formula; space group; case; functional; remark; result
thortveitite (Sc2Si2O7); C2/m; Lu substituting for Sc, 1 in 6; HSE06; doubtful: it includes the strain energy of another functional's geometry; substitutional energy -0.09 eV
BaMn3As3; P63/m; (0001) surface, 10.2 Å film; optB88-vdW; -; work function φ 3.87 eV
Zr4Au3In; P4/mmm; neutral In on the Zr site (In_Zr), 32-site supercell; HSE06; -; density of states within about 0.4 eV of the Fermi energy 0.742 states/eV per atom
ordered Sn0.5Ge0.5PtO4; Immm; -; WC; -; volume per atom 10.8 Å3/atom
Zn2In3; P4/mbm; -; r2SCAN; -; formation energy per atom 0.08 eV atom⁻¹
AgCuHgGeTe4; I-4; Sb dopant on a Ge site (Sb_Ge), 1 out of 4; LDA; -; substitutional energy 0.63 eV
TiNi3Al4; I4/mmm; (100) slab, thickness t = 5.8 Å; r2SCAN; -; "density of states within about 0.2 eV of the Fermi energy 0.657 states/eV per atom; spin polarization near the Fermi level -0.41 %; largest single-site spin moment (m_max) 1.349 μB"
MoO3-II; -; In dopant on a Mo site (In_Mo), 1 out of 8; LDA; -; "total spin moment ms of the cell 3.001 μB; largest single-site spin moment (m_max) 0.860 μB"